Within r2SCAN+rVV10, antipolar orthorhombic Pbca ZrO₂ with a cerium cation fraction of 12.5% (σ = 0, single SQS configuration, Zr₂₈Ce₄O₆₄) is found to have a smallest pseudocubic lattice constant of 5.090 Å, a second-longest pseudocubic lattice parameter of 5.136 Å and a pseudocubic long-axis length of 5.295 Å.
the first transition state in the aqueous cleavage of the Ge-Ge bond of Ge(GeH3)(OH)2-GeH3 (a cluster model of germanium) by F⁻ with NH4⁺ (3 further explicit waters, etchant at 1 mol/L, its parts already together, associative path; at this point: Ge-F forms) was studied in ωB97M-V/SMD//B3LYP-D4, where its Wiberg bond order between the central Ge and the leaving Ge equals 0.94, its net atomic charge of the germanium centre from intrinsic atomic orbitals equals 0.93 e, its intrinsic atomic orbital (IAO) charge of the departing germanium equals 0.26 e and its Ge-F Wiberg bond order (forming bond) equals 0.11.
the gas-phase dissociative electron attachment e⁻ + Mo(C2H4)(CO) → Mo(C2H4)⁻ + CO was studied in B2GP-PLYP-D3(BJ)//ωB97X-D3(BJ) (remark: not checked against measurements; a ground state's spin is unsure), where its 0 K thermochemical limit for the reaction equals 0.78 eV.
A vacancy of O next to a vacancy of O in α-quartz SiO2 (P3221) (charge -1, spin 1/2, about C2 symmetry, nucleus: O with 2 Si at 1.61 Å, 3.67 Å from the atom with the most spin, mean of 2 alike) was studied in DFT-HSE06, where its p-orbital spin population in the atom's PAW sphere equals 0.002 electrons.
Within DFT-PBEsol, S substituting for Ru at the Σ3 (111)[1-10] symmetric tilt grain boundary in CsCl-type RuAl (one solute atom per 0.62 nm²) (remark: not checked against measurements) is found to have a min E_seg vs. substitutional solute in bulk RuAl (E_seg < 0: segregation favored) of -1.39 eV.
the tetragonal polymorph of Hf₀.₅Zr₀.₅O₂ (P42/nmc) with 12.5% of its cation sites taken by La and 12.5% by Ta (σ = 0, single SQS configuration, Hf₁₂Zr₁₂La₄Ta₄O₆₄) was studied in DFT-PBEsol (remark: not checked against measurements; the tetragonal cell is distorted, and is tetragonal only on average), where its smallest pseudocubic lattice constant equals 5.150 Å, its second-longest pseudocubic lattice parameter equals 5.164 Å and its pseudocubic long-axis length equals 5.190 Å.
Within scalar-relativistic MP2, a pair of neutral Fe and Pd atoms in vacuum (lowest electronic state found, unrestricted calculation) (remark: less sure, as one determinant describes the pair poorly; unlike r2SCAN's) is found to have a net unpaired electron count at an internuclear distance of 1.5 Å of 2.
Within B3LYP-D4/C-PCM, the first transition state in the aqueous cleavage of the Si-As bond of SiH2(OH)-AsH2 (a cluster model of arsenic-doped silicon) by OH⁻ (3 further explicit waters, etchant at 1 mol/L, associative path; at this point: Si-O forms and H transfer) is found to have a Si–As(leaving group) distance of 2.377 Å, an imaginary frequency magnitude of 81 cm-1, a silicon–oxygen separation along the forming bond of 2.681 Å and an attack angle relative to the bond to the leaving group of 78 degrees.
Within ωB97M-V/SMD//B3LYP-D4, the oxidation of the Si–Si bond in the silicon cluster model SiH(SiH₃)F–SiH₃ by aqueous peracetic acid (microsolvated by 3 additional H2O, c(etchant) = 1 mol/L, oxidation in multiple steps) (remark: this method missed its lab check) is found to have a reactant-complex free energy at 25 °C, referenced to the free reactants of 19.7 kJ mol⁻¹, a relative Gibbs free energy of TS1 (Si-O bond forming and 2 H transfers, 25 °C, separated reactants set to zero) of 40.5 kJ mol⁻¹, a ΔG(INT) vs. separated reactants (adduct, 25 °C) of 37.3 kJ mol⁻¹, a Gibbs free energy of TS2 (Si–O bond formation, Si–Si and O–O bond cleavage, 2 H transfers) relative to the separated reactants at 25 °C of 76.3 kJ mol⁻¹ and a relative Gibbs energy of the post-reaction complex (25 °C, separated reactants as zero) of -511.9 kJ mol⁻¹.
ZrO₂ in the tetragonal P42/nmc phase (lattice-matched to the polar phase's (111) plane under +3% biaxial strain, in its own preferred orientation by energy) was studied in DFT (LDA) (remark: not checked against measurements), where its average ion-clamped dielectric constant ε∞ equals 5.52.
An O atom (bonded to 2 In and 1 Zn; 2.78 Å from the defect) at interstitial H (charge -1; as H on metal; nearest metals In at 1.8 Å, In at 1.9 Å, Zn at 2.2 Å, Zn at 2.9 Å and Zn at 3.2 Å) in In-Ga-Zn oxide (amorphous, 1:1:2 metal atomic ratio) was studied in HSE06 on r2SCAN geometries (remark: such values missed their lab check; a learned potential made the glass; usually not the lowest form at this charge; includes a lasting rearrangement of the glass), where its oxygen-17 quadrupolar coupling C_Q equals 5.01 MHz.
Within LC-ωPBE-D3(BJ)/SMD//B3LYP-D4, the aqueous cleavage of the Ge-Ge bond of GeH2(GeH3)-GeH3 (a cluster model of germanium) by HF with HCl (3 further explicit waters, etchant at 1 mol/L, its parts already together, direct path with no adduct) (remark: this method missed its lab check) is found to have a reactant-complex free energy at 25 °C, referenced to the free reactants of 28.9 kJ mol⁻¹, a ΔGTS vs. isolated reactants (Ge–F formation + Ge–Ge scission + 2 H transfers, T = 25 °C) of 172.2 kJ mol⁻¹ and a relative Gibbs energy of the post-reaction complex (25 °C, separated reactants as zero) of 34.8 kJ mol⁻¹.